Computed values

vacant O site near the boundary between non-crystalline HfO₂ and non-crystalline SiO₂ (model 2), 0.3 Å into the amorphous HfO2 from interface 1, total charge 0, reaction: the O vacancy + H2 → 2 H on its cations by HISS (remark: one path at one site in one model; the H2 is bound to the site; may include a change elsewhere in the stack; the start is hardly a minimum; not checked against measurements) => E_IS relative to neutral site + H₂(g) 0.93 eV